First-principles data

Q: What does hybrid DFT (HSE06) give for wurtzite AlN alloyed with In and La at 16.7% and 16.7% of the cation sites, respectively (no applied stress, one SQS realization with cell contents Al32In8La8N48) (remark: the same calculation in r2SCAN+rVV10 missed its lab check)?
A: The square of the thickness-mode electromechanical coupling factor k_t is 4.2 %.